DFT results

1. amorphous In-Ga-Zn oxide (In:Ga:Zn = 1:3:2), O atom (bonded to 1 In, 1 Ga and 1 Zn; 3.14 Å from the defect) at an O vacancy holding one H (charge +1; as H on metal; the missing O was bonded to 1 In and 2 Ga; nearest metals Ga at 1.9 Å, Ga at 1.9 Å, In at 2.7 Å, Zn at 3.4 Å and In at 3.5 Å): LAK on r²SCAN geometries (remark: such values missed their lab check; a learned potential made the glass) ¹⁷O quadrupolar coupling constant C_Q 5.27 MHz
2. free-standing single layer of 1T-SnS2 with one adsorbed hafnium atom: r²SCAN+rVV10+SOC (remark: such values missed their lab check) (2+/+) CTL above the VBM 0.83 eV, (2+/+) CTL below the CBM 1.13 eV, vacuum-referenced (+2/+1) charge transition level -6.28 eV, (−/2−) CTL above the VBM 2.12 eV, (−/2−) CTL below the CBM -0.17 eV, vacuum-referenced (-1/-2) charge transition level -4.99 eV
3. La-doped polar orthorhombic ZrO2 (Pca2₁) with La on 6.25% of cation sites and charge-compensating vacancies on 1.56% of O sites, stress-free, one quasi-random Zr30La2O63 cell, uniform polarization reversal with oxygen crossing the cation planes, through Pbcm: LDA (remark: the same calculation in r2SCAN+rVV10 missed its lab check; real films switch at far lower fields) ideal coercive field from the steepest point of the switching energy profile, forward 15.2 MV/cm, homogeneous-switching coercive field from the path's steepest slope, backward 14.5 MV/cm
4. hafnium zirconate (space group Pc, monoclinic), O self-interstitial (O(i)), polar orthorhombic phase, Hf and Zr in alternate (001) planes, charge -2: r2SCAN atoms-in-molecules (AIM) charge of one oxygen atom 4.0 Å from the defect's center -1.30 e, atoms-in-molecules (AIM) charge of one oxygen atom 4.2 Å from the defect's center -1.35 e, atoms-in-molecules (AIM) charge of one zirconium atom 5.1 Å from the defect's center 2.65 e
5. a-Si2N2O, reaction Si-O + H2 → Si-H + H-O of one molecule with one Si-O bond, at one 1.65 Å bond picked as typical, with the attacked Si bonded to 1 O and 3 N, and the leaving O to 2 Si at an angle of 115° to the bond: r²SCAN on r²SCAN+rVV10 geometries (remark: not checked against measurements; a learned potential made the glass) energy of the molecular precursor state relative to the gas-phase molecule plus the empty glass 0.62 eV
6. diamond cubic Si (space group Fd-3m), In on Si's site next to Zn on Si's site, charge 0, spin 1/2, about Cs symmetry, nucleus: Si with 4 Si at 2.35 to 2.36 Å, 3.78 Å from the atom with the most spin, mean of 2 alike: r²SCAN on HSE06 geometries (remark: the cell is far too small for this state) spin-up minus spin-down electron count in the atom's Voronoi cell 0.012 electrons
7. IGZO (InGaZnO₄) (space group P2/m), Tc-on-Ga substitution, Ga and Zn ordered in rows, charge +3, spin 1/2, about Cs symmetry, nucleus: Zn with 4 O at 1.91 to 2.07 Å, 3.34 Å from the atom with the most spin, mean of 2 alike: PBEsol on HSE06 geometries CQ(⁶⁷Zn) 14.7 MHz, spin-up minus spin-down electron count in the atom's Voronoi cell 0.001 electrons
8. amorphous phase of In-Ga-Zn-O with 4:2:3 cation stoichiometry, O atom (bonded to 2 In and 2 Zn at 1.96 to 2.21 Å), defect-free, quenched sample 2: r2SCAN (remark: such values missed their lab check; a learned potential made the glass) ¹⁷O quadrupolar coupling constant C_Q -2.87 MHz, η (EFG) 0.72
9. SiC (space group P63mc), 4H polytype, in shear on (11-22) along [11-2-3], other stresses relaxed: r2SCAN (remark: not checked against measurements) engineering shear strain γm corresponding to the stress maximum 31.5 %
10. monoclinic hafnium dioxide, interstitial Ir atom (Ir(i)), net spin 1 μB at charge 0 and 0 μB at charge -1, in a metastable form at charge 0: DD-r²SCAN (remark: one charge is never the lowest (negative U)) (0/−) CTL above the VBM 3.93 eV, (0/−) CTL below the CBM 2.65 eV
11. the reaction CH2CHCH* + O* → CH2CHC* + OH* on Ir(211): rev-vdW-DF2 (remark: not checked against measurements) reaction energy E_rxn, non-interacting separate adsorbates 0.00 eV
12. amorphous phase of In-Ga-Zn-O with 10:1:1 cation stoichiometry, H atom (of a hydroxyl; nearest O at 0.973 and 2.21 Å; its O has In at 2.11 Å (which has 6 O), In at 2.13 Å (6 O)) at interstitial H (charge +1; as a hydroxyl; nearest metals In at 2.6 Å, In at 2.6 Å, Ga at 2.7 Å, In at 3.1 Å and Zn at 3.2 Å): LAK on r²SCAN geometries (remark: such values missed their lab check, which had only other elements; a learned potential made the glass) ²H quadrupole coupling constant C_Q 0.275 MHz, η (EFG) 0.06
13. bare Mo(110), reaction C2H5S* → C2H5* + S* at a full inhibitor layer of ethanethiol (bound by EtSH → C2H5S* + ½ H2; 5.9 per nm²), 1.54 nm² cell: transition-state theory on rev-vdW-DF2//r²SCAN+rVV10 (remark: r2SCAN+rVV10 missed its lab check on layers' densities and losses) Arrhenius Ea of the forward reaction at 250 °C 0.57 eV, log10 of the forward rate coefficient in s⁻¹ at 250 °C 7.8, log10 of forward reaction events per site per second at 250 °C, disregarding the reverse reaction 7.8
14. hydroxylated monoclinic ZrO2(-111), with 4.5 bridging OH per nm², reaction O-H* + Hf(NMe2)4 → O-Hf(NMe2)3* + HNMe2 (first ligand exchange), 1.33 nm² cell: r²SCAN+rVV10 (remark: not checked against measurements) energy of adsorption before reaction, with negative values for bound states -2.99 eV, E(separated products) − E(separated reactants) -2.75 eV, E(separated products, best site found) − E(separated reactants) -3.19 eV, reaction energy from separated reactants to adsorbed products, before desorption -3.36 eV, energy of desorption of the gaseous product 0.61 eV
15. hydroxylated α-cristobalite SiO2(101) with 4.9 single silanols per nm², reaction O-SiH(NMe2)2* → O-SiH2(NMe2)* + MeN=CH2 (β-hydride elimination; following O-H* + SiH(NMe2)3 → O-SiH(NMe2)2* + HNMe2; the grafted Si is bonded to one O of the surface), 1.63 nm² cell: transition-state theory on ωB97M-V//r²SCAN+rVV10 with a CCSD(T) cluster correction (remark: not checked against measurements; a lower path may exist) log10 of the rate constant in s⁻¹ at 100 °C -30.5, log10 of the rate constant in s⁻¹ at 200 °C -21.5, log10 of the rate constant in s⁻¹ at 300 °C -15.6, log10 of the rate constant in s⁻¹ at 400 °C -11.4
16. the gas-phase reaction ZrMe3 → ZrMe2 + Me: PBE0-D3(BJ) R(Zr-C_LG) in the reactant, LG = leaving group 2.205 Å, total Wiberg-Mayer bond index to the leaving ligand 0.91, relaxed force constant of the cleaved bond, before cleavage 177 N/m, QTAIM charge of the leaving ligand in the reactant -0.58 e, electronic dissociation energy to unrelaxed fragments 359 kJ/mol
17. gas-phase ligand exchange Zn(CH3)2 + Zn(C2H5)2 → Zn(C2H5)(CH3) + Zn(C2H5)(CH3): ωB97M-V//ωB97X-D3(BJ) (remark: not checked against measurements) enthalpy of activation at 298 K (singlet pathway, from separated reactants) 12.0 kJ/mol
18. clean W(110), C atom (bonded to H and 2 C, and to 2 W of the surface; one of 2 alike) of intact adsorbed (2,4-dimethylpentadienyl)(ethylcyclopentadienyl)ruthenium, coverage 0.88 per nm²: r²SCAN on r²SCAN+rVV10 geometries (remark: partly dissociated, with a bond stretched by over 18%) C Bader charge (ground state) -0.37 e, QTAIM charge of C in the presence of the core hole, including the hole's charge -1.21 e, adsorbate Bader electron gain in the core-hole state (overstates charge transfer) 0.82
19. short-circuited SrRuO3/PbTiO3/SrRuO3 (001) capacitor with a tetragonal P4mm film and RuO2-terminated electrodes, 17 cation planes thick, ending in PbO, at -3% biaxial strain, cubic perovskite SrRuO3 strained to fit the film, abrupt single-domain model, at the interface that the polarization points toward: r²SCAN+rVV10 (remark: not checked against measurements) number of contacts from film O to electrode Ru, normalized by interface area 7.1 per nm², min. contact length (film O to electrode Ru) 2.36 Å, interatomic distance averaged over O(film)···Ru(electrode) contacts 2.36 Å, number of contacts from film Pb to electrode O, normalized by interface area 28.3 per nm², min. contact length (film Pb to electrode O) 2.49 Å, interatomic distance averaged over Pb(film)···O(electrode) contacts 2.49 Å
20. bare Rh(111), C atom (bonded to H, 2 C and Hf; one of 5 alike) of intact adsorbed HfCp(NMe2)3, coverage 1.01 per nm²: r²SCAN ΔSCF on r²SCAN+rVV10 geometries (remark: not checked against measurements; the hole is probably overscreened in this small cell; a charge-transfer final state, so the main line may lie higher) core-level C 1s binding-energy shift (relative to C bonded to H, 2 C and Hf in gaseous HfCp(NMe2)3, after adding the adsorbate-free surface's work function) 0.39 eV, final-state (screening) part of the C 1s shift (relative to C bonded to H, 2 C and Hf in gaseous HfCp(NMe2)3, after adding the adsorbate-free surface's work function) -1.55 eV
21. AlN(10-10), with one OH on each top Al and one H on each top N, reaction O-H* + MoO2Cl2 → O-MoO2Cl* + HCl (first ligand exchange), 0.93 nm² cell: rev-vdW-DF2//r²SCAN+rVV10 (remark: not checked against measurements) energy of adsorption before reaction, with negative values for bound states -1.28 eV, E(separated products) − E(separated reactants) -0.33 eV, E(separated products, best site found) − E(separated reactants) -0.39 eV, reaction energy from separated reactants to adsorbed products, before desorption -0.57 eV, energy of desorption of the gaseous product 0.25 eV
22. dissociation of adsorbed HCHO into HCO* and H* on Al-terminated RuAl(100): harmonic transition-state theory on r²SCAN+rVV10//rev-vdW-DF2 (remark: the same calculation in rev-vdW-DF2 missed its lab check on barriers) log10(kf/s⁻¹) at 200 °C 4.6, log10(kf/s⁻¹) at 300 °C 6.0, log10(kf/s⁻¹) at 400 °C 7.0, log10 of the reverse rate constant in s⁻¹ at 300 °C, per site at unit coverages 11.7, reactive sticking coefficient at 300 °C (log10) 0.0
23. CuAu-ordered GaAlAs2 (space group P-4m2), Ru on Ga's site, an ordered alloy: HSE06 ZPL energy for electron capture by the +1 charge state 1.07 eV, E_rel (e⁻ capture at q = +1) 0.18 eV, mean energy of the phonons coupled to electron capture by a center of charge +1 27 meV, lower limit of the Huang-Rhys parameter for electron capture at q = +1 6.6, classical nonradiative multiphonon (NMP) barrier for electron capture in charge state +1 1.10 eV, emission peak energy for radiative electron capture in charge state +1 0.89 eV
24. Y-doped polar orthorhombic Hf0.5Zr0.5O2 (Pca2₁) with Y on 6.25% of cation sites and charge-compensating vacancies on 1.56% of O sites, (111) film at -1% biaxial strain, one quasi-random Hf15Zr15Y2O63 cell, single domain, axis 1 the long one and 3 along the polarization as counted from fluorite: r²SCAN+rVV10 (remark: not checked against measurements) piezoelectric tensor element e33 -1.53 C/m2, piezoelectric tensor element e31 -1.04 C/m2, piezoelectric tensor element e32 -1.57 C/m2, piezoelectric tensor element e15 -0.13 C/m2, piezoelectric tensor element e24 0.68 C/m2